First-principles data

reaction Sc(Cp)* + H* → Sc* + CpH* on Sc/Si-terminated ScSi(010) (axes c < a < b)
functional: r2SCAN+rVV10//rev-vdW-DF2
remark: the same calculation in rev-vdW-DF2 missed its lab check; the program warned about an electronic state; the saddle is only one stage's, and another may be higher; DFT didn't follow the whole path
activation barrier from reactants adsorbed at infinite separation: 2.32 eV

surface step NH$_3$* + Cl* → NH$_2$* + HCl* on the (211) face of rhodium
functional: RPBE//rev-vdW-DF2
remark: only an estimate, as no saddle converged; a reactant or product has no intact minimum
activation barrier from reactants adsorbed at infinite separation: 2.03 eV

hydrogen abstraction from CH$_3$CH$_2$OH* by acac*, yielding CH$_3$CH$_2$O* and Hacac*, on Ir(111), Hacac: acetylacetone (enol), acac: acetylacetonate
functional: RPBE//rev-vdW-DF2
remark: the saddle is only one stage's, and another may be higher; DFT didn't follow the whole path; the top lies below the separated reactants or products
activation barrier from reactants adsorbed at infinite separation: 0.21 eV

reaction ZrCl2* + H* → ZrCl* + HCl* on Si-terminated ZrSi2(021) (axes c < a < b)
functional: optB88-vdW//rev-vdW-DF2
remark: the same calculation in rev-vdW-DF2 missed its lab check; the top lies below the separated reactants or products
activation barrier from reactants adsorbed at infinite separation: 2.05 eV

Hf(NH)Cl$_4$* + H* → Hf(NH)Cl$_3$* + HCl* on HfN(100) (Hf/N termination)
functional: optB88-vdW//rev-vdW-DF2
remark: the same calculation in rev-vdW-DF2 missed its lab check; the program warned about an electronic state; only an estimate, as no saddle converged; a reactant or product has no intact minimum
activation barrier from reactants adsorbed at infinite separation: 2.87 eV

MoI$_4$* + SiI$_3$* -> MoI$_3$* + SiI$_4$* on Si-terminated tetragonal MoSi$_2$ (112)
functional: r2SCAN+rVV10//rev-vdW-DF2
remark: the same calculation in rev-vdW-DF2 missed its lab check; close to its periodic image, so may depend on the cell's size; only an estimate, as no saddle converged
activation barrier from reactants adsorbed at infinite separation: 1.02 eV

elementary step cyclo[C(O)CH$_2$CHCHCHCHCH$_2$CH]* + O* -> cyclo[C(O)CH$_2$CHCHCHCHCHCH]* + OH* on the Cu(111) surface
functional: RPBE//rev-vdW-DF2
activation barrier from reactants adsorbed at infinite separation: 0.43 eV

surface reaction between RuCl4* and Si(CH3)3* giving RuCl3* and SiCl(CH3)3* on ruthenium (0001)
functional: RPBE//rev-vdW-DF2
remark: close to its periodic image, so may depend on the cell's size; the barrier may be too low, as DFT didn't follow the whole path; only an estimate, as no saddle converged
activation barrier from reactants adsorbed at infinite separation: 2.30 eV

reaction MoCp2* + H* → Mo(Cp)* + CpH* on Mo(111)
functional: r2SCAN+rVV10//rev-vdW-DF2
remark: the same calculation in rev-vdW-DF2 missed its lab check; the saddle is only one stage's, and another may be higher; DFT didn't follow the whole path
activation barrier from reactants adsorbed at infinite separation: 1.50 eV

the reaction Si3H8* + Cl* → SiH3SiH2SiH2* + HCl* on Ni/Si-terminated NiSi(111)
functional: RPBE//rev-vdW-DF2
activation barrier from reactants adsorbed at infinite separation: 1.37 eV

Langmuir–Hinshelwood reaction between Al(N(CH$_3$)$_2$)3* and TiCl$_4$* giving Al(N(CH$_3$)$_2$)3Cl* and TiCl$_3$* on an Al-terminated γ-TiAl(110) slab
functional: optB88-vdW//rev-vdW-DF2
remark: the same calculation in rev-vdW-DF2 missed its lab check
activation barrier from reactants adsorbed at infinite separation: 0.98 eV

reaction Al(CH3CH(CH2)CH3)2* + TiCpCl3* → Al(CH3CH(CH2)CH3)2Cl* + TiCpCl2* on Al-terminated Al3Ti(110)
functional: optB88-vdW//rev-vdW-DF2
remark: the same calculation in rev-vdW-DF2 missed its lab check; the program warned about an electronic state; a lower minimum lies just before the saddle; the top lies below the separated reactants or products
activation barrier from reactants adsorbed at infinite separation: -0.10 eV

formation of HCl* and OH* from H$_2$O* and Cl* on the Si-terminated (011) facet of IrSi (unit cell with b < a < c)
functional: rev-vdW-DF2
remark: this method missed its lab check; only an estimate, as no saddle converged; the top lies below the separated reactants or products
activation barrier from reactants adsorbed at infinite separation: 0.50 eV

WBr5* + Zn* -> WBr4* + ZnBr* on W (110)
functional: optB88-vdW//rev-vdW-DF2
remark: the same calculation in rev-vdW-DF2 missed its lab check; only an estimate, as no saddle converged
activation barrier from reactants adsorbed at infinite separation: 0.20 eV

Al(CH3)3* + RhCl3* -> Al(CH3)3Cl* + RhCl2* on Al/Rh-terminated RhAl (110)
functional: RPBE//rev-vdW-DF2
remark: close to its periodic image, so may depend on the cell's size; further bonds break past the saddle
activation barrier from reactants adsorbed at infinite separation: 0.37 eV

adsorbed MoI$_4$ + adsorbed Si → adsorbed MoI$_3$ + adsorbed SiI on Si-terminated Mo$_5$Si$_3$(110)
functional: rev-vdW-DF2
remark: this method missed its lab check
activation barrier from reactants adsorbed at infinite separation: 0.51 eV